DFT results

At the HSE06 level, the (010) surface of Y5ZrSb6 (C2/m) (19.3 Å film) shows an electronic DOS in a window of about ±0.2 eV centered on the Fermi energy of 0.220 states/eV per atom.
According to vdW-DF-C09, Na2CdCl4 (Cmmm) has a cell volume per atom of 24.5 Å³/atom.
At the r2SCAN level, the (10-10) facet of Hf2Mn3Fe (P63/mmc) (4.2 Å thin film) shows a specific surface energy of 1.94 J/m².
According to PBEsol, BaGa2Te4 (Cccm) has an average electron effective mass of 0.22 m_0.